## wurtzite GaN in P63mc, lithium at an interstitial site complexed with a manganese substitutional on gallium, charge +1, spin 2, about C1 symmetry, nucleus: Ga with 4 N at 1.93 to 1.96 Å, 3.01 Å from the atom with the most spin
HSE06 hybrid DFT results
remark: the isotropic part lacks core polarization
gallium-69 contact hyperfine constant: 14.2 MHz
axial hyperfine coupling constant b of ⁶⁹Ga (with A∥ = a + 2b): 1.07 MHz

## beta-Ga2O3 in C2/m, Li on Ga's site next to Ti on Ga's site, charge +1, spin 1, on the Ga site with 4 O at a mean 1.84 Å and the Ga site with 6 O at a mean 2.00 Å, about C1 symmetry, nucleus: Ga with 4 O at 1.82 to 1.89 Å, 4.73 Å from the atom with the most spin
HSE06 hybrid DFT results
remark: the isotropic part lacks core polarization
gallium-69 contact hyperfine constant: -39.1 MHz
axial hyperfine coupling constant b of ⁶⁹Ga (with A∥ = a + 2b): 0.73 MHz